Calculated properties

Formula; Symmetry; Case; Method; Remark; Result
freestanding (100)-oriented HfO2 thin film 4 cation layers thick, cut from the ferroelectric orthorhombic Pca2_1 phase; -; polar axis: c, adsorbed H2O: 2 per face, cell area: 25 Å²; HSE06 on r2SCAN+rVV10 geometries; "not checked against measurements; sensitive to the arrangement of H; the k-mesh can miss a band edge"; "ionisation potential averaged over the two faces 6.77 eV; electron affinity averaged over both surfaces 0.69 eV; theoretical band gap E_g (counting any surface states) 6.08 eV"
P substituting for Si at the Σ9 (221)[1-10] symmetric tilt grain boundary in fluorite CoSi2; -; areal solute density 1/1.27 nm⁻²; PBEsol; not checked against measurements; E_seg at the most stable segregation site, relative to a substitutional site in bulk CoSi2 (negative if bound) -0.30 eV
clean Mo(110); -; "reaction [CH2O]* + Mo(NtBu)2(NMe2)2 → NMe2* + [CH2O]Mo(NtBu)2(NMe2)* (Mo(NtBu)2(NMe2)2 = bis(tert-butylimido)bis(dimethylamido)molybdenum) at a full inhibitor layer of trimethoxy(propyl)silane (bound by Si(nPr)(OMe)3 → SiC5H13O2* + CH2O* + ½ H2; 2.0 per nm²), less one molecule per cell,, 1.54 nm² supercell"; rev-vdW-DF2//r2SCAN+rVV10; not checked against measurements; "TS energy relative to separated reactants 0.07 eV; activation barrier relative to the adsorbed state 1.12 eV; ΔE, separated reactants → adsorbed products -0.88 eV"
non-crystalline In–Ga–Zn oxide with [In]:[Ga]:[Zn] = 5:1:6; -; O atom (neighbours In at 2.13 Å (which has 6 O), In at 2.17 Å (5 O), In at 2.18 Å (5 O), In at 2.23 Å (6 O)), sample 1, generated by quenching, no defect introduced, smeared by 1 eV, energy axis anchored to the peak position measured for ZnO; LAK with a full core hole on r2SCAN geometries; "such values missed their lab check; a learned potential made the glass"; "E_onset (O K-edge, σ = 0.25 Mb) 531.79 eV; O K-edge absorption centroid position in the 528–548 eV window 538.18 eV; energy of the 1st of 2 peaks in the oxygen K-edge X-ray absorption spectrum 533.5 eV; position of the 2nd of 2 oxygen K-edge absorption peaks 538.6 eV"
the gas-phase dissociation CF3CH2 → CF3CH + H; -; parent molecule: 2,2,2-trifluoroethyl radical; CCSD(T)//ωB97X-D3(BJ); not checked against measurements; ΔE_diss(0 K) 4.78 eV
the aqueous cleavage of the Si-O bond of SiF3-OSiH3 (a cluster model of SiO2) by HF with H3O⁺; -; 3 further explicit waters, etchant at 1 mol/L, its parts already together, associative path; PBE0-D3(BJ)/SMD//B3LYP-D4; this method missed its lab check; ΔG of the product complex vs. separated reactants (25 °C) 35.2 kJ mol⁻¹
interstitial N at the coincidence interface of NiAl(110) with Ta-terminated WC-type TaN(0001); -; 1 solute per 1.51 nm², 13:20 surface unit cell match, twist angle 16.1°, TaN strain 1.5% and -0.6%; r2SCAN; "not checked against measurements; an idealized interface, with no sites tried inside the TaN; the host has moments that may be an artifact; the conductor would break within itself first"; ΔE_FS of an interstitial solute, bulk NiAl site to NiAl fracture surface (negative if bound) -1.79 eV
non-crystalline In–Ga–Zn oxide with [In]:[Ga]:[Zn] = 5:1:3; -; "O atom (bonded to 2 In and 1 Ga; to 2 In, 1 Ga and 1 Zn without the defect; 3.97 Å from the defect) at interstitial H (charge -1; as H on metal; nearest metals In at 1.9 Å, In at 2.1 Å, Ga at 2.2 Å, Zn at 3.0 Å and Zn at 3.1 Å)"; HSE06 on r2SCAN geometries; "such values missed their lab check; a learned potential made the glass; usually not the lowest form at this charge"; oxygen-17 quadrupolar coupling C_Q 4.47 MHz
cation-codoped polar orthorhombic HfO2 containing Y (3.12% of cation sites) and Ta (3.12% of cation sites); -; zero pressure, one Hf30YTaO64 SQS; LDA; not checked against measurements; "lattice constant a 5.186 Å; cell parameter b 4.983 Å; c lattice parameter 5.003 Å"
adsorbed CH3O on Pt(111); -; -; r2SCAN+rVV10//rev-vdW-DF2; the same calculation in rev-vdW-DF2 missed its lab check; reaction energy to form it from the gases CH4, H2O and H2 1.42 eV
gas-phase dissociative ionization e⁻ + AlCp → Al⁺ + Cp + 2 e⁻; -; -; PBE0-D3(BJ)//ωB97X-D3(BJ); not checked against measurements; E_th (thermochemical, 0 K) 10.06 eV
pair of neutral Kr and Zr atoms in vacuum; -; CM-frame energies, classical scattering off the repulsive wall of the lowest electronic state found; scalar-relativistic MP2; not checked against measurements; "momentum transfer cross-section σ_mt at a collision energy of 100 eV 5.05 Å²; momentum transfer cross-section σ_mt at a collision energy of 300 eV 3.05 Å²; momentum transfer cross-section σ_mt at a collision energy of 1000 eV 1.58 Å²; momentum transfer cross-section σ_mt at a collision energy of 3000 eV 0.828 Å²"
gas-phase dissociative ionization e⁻ + Zr(NH2)2(NMe2) → Zr(NH2)(NMe2)⁺ + NH2 + 2 e⁻; -; -; ωB97M-V//ωB97X-D3(BJ); not checked against measurements; E_th (thermochemical, 0 K) 10.15 eV
hydroxylated β-Ga2O3(010) surface with 5.8 terminal and 5.8 bridging OH groups per nm²; -; band of the O-H stretch of weakly hydrogen-bonded OH bonded to Ga (2 modes per cell), cell area 1.4 nm²; r2SCAN+rVV10; "such values missed their lab check in r2SCAN+rVV10; noisy force constants"; "ω_harm (intensity-weighted mean) 3729 cm-1; harmonic band position after H → D exchange 2714 cm-1"
Al7N8Sc; #8; Al-site Cr (Cr(Al)), ordered-alloy cell, site 2a, N coordination number 4, mean interatomic distance to these N atoms 1.91 Å; DD-RSH-CAM; "less sure for a partly filled d or f shell; this method missed its lab check"; "(+/0) defect level above the top of the valence band 2.35 eV; (+/0) defect level below the bottom of the conduction band 3.66 eV; (0/-) defect level above the top of the valence band 3.76 eV; (0/-) defect level below the bottom of the conduction band 2.26 eV; (-/2-) defect level above the top of the valence band 5.53 eV; (-/2-) defect level below the bottom of the conduction band 0.49 eV"
gaseous Ta(NEt2)3; -; name: tris(diethylamido)tantalum; ωB97M-V//ωB97X-D3(BJ); -; "Ta(5d) character of the hole left by vertical ionisation 65 %; Ta(6s) character of the hole left by vertical ionisation 30 %; rms radius of the hole orbital for vertical ionization 1.7 Å"